Computed values

1. a-HfO2 slab with 6.7 surface OH per nm², reaction OH* + Hacac → acac* + H2O (Hacac = acetylacetone (enol)), A = 1.19 nm², P = 10 Pa: transition-state theory on ωB97M-V//r2SCAN+rVV10 (remark: not checked against measurements; one patch of a glass that a learned potential made) Arrhenius activation energy of desorption of the gaseous product (250 °C) 0.66 eV, log10 of the rate constant of desorption of the gaseous product in s⁻¹ (250 °C) 10.0
2. amorphous Ta2O5 with 4.7 OH per nm², reaction O-H* + Ru(acac)3 → O-Ru(acac)2* + Hacac (Ru(acac)3 = tris(acetylacetonato)ruthenium), 1.27 nm² cell, gas at 10 Pa: transition-state theory on r2SCAN+rVV10 (remark: not checked against measurements; one patch of a glass that a learned potential made; the slab has a lower form) Arrhenius activation energy of desorption of the gaseous product (250 °C) 1.67 eV, log10 of the prefactor of desorption of the gaseous product in s⁻¹ (250 °C) 18.3, log10 of the rate constant of desorption of the gaseous product in s⁻¹ (250 °C) 2.2
3. amorphous SiO2 with 4.1 OH per nm², reaction [C4H9O3P]H* + Hf(OtBu)4 → [C4H9O3P]Hf(OtBu)3* + tBuOH (Hf(OtBu)4 = tetrakis(tert-butoxo)hafnium) at a full inhibitor layer of butylphosphonic acid (bound by BuPO3H2 + OH* → PC4H10O3* + H2O; 3.4 per nm²), less one molecule per cell,, 1.45 nm² cell, gas at 10 Pa: transition-state theory on HSE06-D3(BJ)//r2SCAN+rVV10 (remark: not checked against measurements; a chelated product may be lower; an upper limit; one patch of a glass that a learned potential made; the slab has a lower form; with estimated vibrations) Arrhenius activation energy of desorption of the gaseous product (250 °C) 0.57 eV, log10 of the rate constant of desorption of the gaseous product in s⁻¹ (250 °C) 11.9
4. amorphous Si3N4 surface with 4.3 NH2 nm⁻² and 4.3 NH nm⁻², reaction N-H* + AlMe2(OiPr) → N-AlMe2* + iPrOH (AlMe2(OiPr) = isopropoxodimethylaluminium), A = 1.16 nm², P = 10 Pa: transition-state theory on rev-vdW-DF2//r2SCAN+rVV10 (remark: not checked against measurements; its edge-sharing tetrahedra may be unusually reactive; one patch of a glass that a learned potential made; the slab has a lower form) Arrhenius activation energy of desorption of the gaseous product (250 °C) 0.79 eV, log10 of the rate constant of desorption of the gaseous product in s⁻¹ (250 °C) 9.8
5. amorphous Al2O3 with 7.2 OH per nm², reaction O-H* + HfCp2Me2 → O-Hf(C5H5)2Me* + CH4 (HfCp2Me2 = bis(cyclopentadienyl)dimethylhafnium), 1.11 nm² cell, gas at 10 Pa: transition-state theory on optB88-vdW//r2SCAN+rVV10 (remark: not checked against measurements; one patch of a glass that a learned potential made; the slab has a lower form) Arrhenius activation energy of desorption of the gaseous product (250 °C) 0.14 eV, log10 of the rate constant of desorption of the gaseous product in s⁻¹ (250 °C) 12.6
6. clean (100) surface of TiN, reaction [C2H3O2]* + Mo(PhEt)2 → [C2H3O2]Mo(PhEt)* + PhEt (Mo(PhEt)2 = bis(ethylbenzene)molybdenum) at a full inhibitor layer of acetic acid (bound by AcOH → C2H3O2* + ½ H2; 5.6 per nm²), A = 1.78 nm², P = 10 Pa: transition-state theory on r2SCAN+rVV10 (remark: not checked against measurements; with estimated vibrations) Arrhenius activation energy of desorption of the gaseous product (250 °C) 0.53 eV, log10 of the prefactor of desorption of the gaseous product in s⁻¹ (250 °C) 16.2, log10 of the rate constant of desorption of the gaseous product in s⁻¹ (250 °C) 11.0
7. OH-terminated wurtzite ZnO(0001) with a bridging hydroxyl density of 5.6 nm⁻², reaction OH* + BuSH → SBu* + H2O (BuSH = butanethiol), A = 1.08 nm², P = 10 Pa: transition-state theory on rev-vdW-DF2//r2SCAN+rVV10 (remark: not checked against measurements; an upper limit; the polar slab has an unscreened field; with estimated vibrations) Arrhenius activation energy of desorption of the gaseous product (250 °C) 1.01 eV, log10 of the rate constant of desorption of the gaseous product in s⁻¹ (250 °C) 6.1
8. a-TiO2 slab with 4.1 surface OH per nm², reaction O-H* + HfCl4 → O-HfCl3* + HCl at a full inhibitor layer of 3-hexyne (bound by hexyne + H* → C6H11*; 2.7 per nm²), A = 1.46 nm², P = 10 Pa: transition-state theory on rev-vdW-DF2//r2SCAN+rVV10 (remark: not checked against measurements; one patch of a glass that a learned potential made; the rate leaves out the wait in a deeper state, so may be far too fast; the separated products may be too high; with estimated vibrations) Arrhenius activation energy of desorption of the gaseous product (250 °C) 0.44 eV, log10 of the rate constant of desorption of the gaseous product in s⁻¹ (250 °C) 11.6
9. clean (111) surface of copper, reaction [C6H5S]* + HfCp(NMe2)3 → NMe2* + [C6H5S]Hf(C5H5)(NMe2)2 (HfCp(NMe2)3 = (cyclopentadienyl)tris(dimethylamido)hafnium) at a full inhibitor layer of benzenethiol (bound by PhSH → C6H5S* + ½ H2; 5.4 per nm²), less one molecule per cell,, A = 1.48 nm², P = 10 Pa: transition-state theory on rev-vdW-DF2//r2SCAN+rVV10 (remark: not checked against measurements; a surface atom is drawn up, over an unknown barrier; the separated products may be too high; with estimated vibrations) Arrhenius activation energy of desorption of the gaseous product (250 °C) 1.15 eV, log10 of the rate constant of desorption of the gaseous product in s⁻¹ (250 °C) 7.1
10. hydroxylated m-ZrO2(-111), bridging OH coverage 4.5 nm⁻², reaction OH* + EtOH → OEt* + H2O (EtOH = ethanol), A = 1.33 nm², P = 10 Pa: transition-state theory on optB88-vdW//r2SCAN+rVV10 (remark: not checked against measurements; an upper limit) Arrhenius activation energy of desorption of the gaseous product (250 °C) 1.13 eV, log10 of the rate constant of desorption of the gaseous product in s⁻¹ (250 °C) 6.1